Compound, Theory, log10 of the forward rate constant in s⁻¹ at 200 °C, log10 of the forward rate constant in s⁻¹ at 300 °C, log10 of the forward rate constant in s⁻¹ at 400 °C, "Common logarithm of the rate constant of the back reaction in s⁻¹ per site, at 300 °C and unit coverages"
formation of cyclo[C(CC)CHCHCCHCH]* and CO* from cyclo[C(CC)CHCHC(CO)CHCH]* on the Ru(101̄1) facet, harmonic transition-state theory on RPBE//rev-vdW-DF2, 9.0, 10.1, 10.8, 6.1